DFT results

PET-MAD-S 1.6 (machine-learned potential) gives monoclinic BaSr3Au4Sn4 (space group C2/m) (remark: doubtful: it relaxed to a cell whose proportions differ from the given one's by over 8%) a formation energy per atom of -0.77 eV atom⁻¹.
DFT (r2SCAN) gives monoclinic In2Al3O8 (space group C2/m) a formation energy per atom of -2.56 eV atom⁻¹.
PBEsol+D3 gives rhombohedral Al6N5P (space group R3) (remark: doubtful: it includes the strain energy of another functional's geometry) a formation energy per atom of -1.34 eV atom⁻¹.
PET-OMat-S (machine-learned potential) predicts that orthorhombic VPd5 (space group Cmmm) has a formation energy per atom of -0.23 eV atom⁻¹.
hybrid DFT (HSE06) gives tetragonal In4SiCS2 (space group I-42m) a formation energy per atom of -0.04 eV atom⁻¹.
DFT (r2SCAN) predicts that monoclinic Cu4Zr2TeS5 (space group Cm) has a formation energy per atom of -0.97 eV atom⁻¹.
vdW-DF2 predicts that orthorhombic RuCo5Cu2 (space group Immm) (remark: doubtful: it includes the strain energy of another functional's geometry) has a formation energy per atom of 0.20 eV atom⁻¹.
mBEEF predicts that CdSiSbAs (space group I212121) has a formation energy per atom of -0.06 eV atom⁻¹.
WC predicts that MgHg3S3Se (space group R3m) (remark: doubtful: it includes the strain energy of another functional's geometry) has a formation energy per atom of -0.55 eV atom⁻¹.
DFT-PBEsol predicts that orthorhombic Mg4Zn4SeTe7 (space group Pmm2) has a formation energy per atom of -0.63 eV atom⁻¹.
DFT (LDA) predicts that rhombohedral In3Bi3S8 (space group R-3m) (remark: doubtful: it includes the strain energy of another functional's geometry) has a formation energy per atom of -0.52 eV atom⁻¹.
hybrid DFT (HSE06) predicts that orthorhombic Mg2Zr2PdPt3 (space group Imm2) has a formation energy per atom of -1.02 eV atom⁻¹.
DFT-PBEsol gives monoclinic CdPbAsSb (space group Cc) a formation energy per atom of 0.10 eV atom⁻¹.
DFT-PBEsol predicts that K2Rh2SeS3 (space group Cm) has a formation energy per atom of -0.80 eV atom⁻¹.
DFT-PBEsol predicts that orthorhombic Si13C (space group Imm2) has a formation energy per atom of 0.09 eV atom⁻¹.
DFT-PBEsol predicts that orthorhombic Hf10ZrTiSn4Ge2 (space group Imm2) has a formation energy per atom of -0.54 eV atom⁻¹.
DFT (r2SCAN) predicts that tetragonal Ta16Cu2Au2AlGa3 (space group I422) has a formation energy per atom of -0.12 eV atom⁻¹.
hybrid DFT (HSE06) gives cubic HfZrIr6B (space group F-43m) a formation energy per atom of -1.03 eV atom⁻¹.
r2SCAN+D3(BJ) predicts that rhombohedral HfZrSnS6 (space group R3) has a formation energy per atom of -1.40 eV atom⁻¹.
PET-OMat-S (machine-learned potential) gives CrFe3Ir4 (space group I4/mmm) a formation energy per atom of -0.11 eV atom⁻¹.
DFT-PBEsol predicts that trigonal SrRh2O6 (space group P-31m) (remark: doubtful) has a formation energy per atom of -1.25 eV atom⁻¹.
DFT (r2SCAN) gives orthorhombic LaAuS2 (space group Pmma) a formation energy per atom of -1.54 eV atom⁻¹.
PET-OMAD-S (machine-learned potential) gives monoclinic In2GaSb3 (space group C2/m) a formation energy per atom of 0.01 eV atom⁻¹.
RPA@r2SCAN gives tetragonal Cu3SnO4 (space group I4mm) a formation energy per atom of -0.69 eV atom⁻¹.
r2SCAN+SOC gives hexagonal NbGe2 (niobium digermanide) (space group P6_422) (remark: doubtful: it includes the strain energy of another functional's geometry) a formation energy per atom of -0.33 eV atom⁻¹. Measurements on NbGe2 (P6422) find a formation enthalpy of -20.8 kcal/mol (298 K).
hybrid DFT (HSE06) gives cubic Ag4TeO4S (space group P2_13) (remark: doubtful: it includes the strain energy of another functional's geometry) a formation energy per atom of -0.73 eV atom⁻¹.
DFT (r2SCAN) gives monoclinic Rb2ScSbTe4 (space group P2/m) a formation energy per atom of -1.05 eV atom⁻¹.
DFT-PBEsol gives trigonal Co2Ag (space group P-3m1) a formation energy per atom of 0.24 eV atom⁻¹.
DFT (LDA) gives monoclinic SrCa4O5 (space group C2/m) (remark: doubtful: it includes the strain energy of another functional's geometry) a formation energy per atom of -3.43 eV atom⁻¹.
SCAN predicts that rhombohedral NaRhSe2 (space group R-3m) (remark: doubtful: it includes the strain energy of another functional's geometry) has a formation energy per atom of -0.83 eV atom⁻¹.
MACE-MPA-0 (machine-learned potential) gives Fe2PdNi6 (space group C2/m) a formation energy per atom of -0.05 eV atom⁻¹.
hybrid DFT (HSE06) gives monoclinic Sc4Ni4Ga3Si (space group P2/m) a formation energy per atom of -0.67 eV atom⁻¹.